Simulation summary

[HSE06] c-In2O3, bismuth-for-indium substitution (Bi_In), charge +1, spin 1/2, on the In site with 6 O at a mean 2.19 Å, about C2 symmetry, nucleus: Bi with 6 O at 2.17 to 2.25 Å, part of the defect and with the most spin (remark: the isotropic part lacks core polarization): ²⁰⁹Bi hyperfine coupling, principal component smallest in absolute value = 26333 MHz, ²⁰⁹Bi hyperfine coupling, principal component of middle absolute value = 26337 MHz, ²⁰⁹Bi hyperfine tensor eigenvalue largest in magnitude = 26366 MHz